Simulation summary

Formula  Space group  Case  Theory  Lattice parameter a [Å]  Length of lattice vector b [Å]  Lattice parameter c [Å]  Theoretical density [g/cm^3]  Average nearest-neighbor distance [Å]  Minimum first-shell coordination distance d_min of Si [Å]
orthorhombic Mn2B2Si  Cmmm  (001)-plane biaxial strain: -0.8%  r²SCAN  2.871  10.55  2.725  6.420  1.969  2.172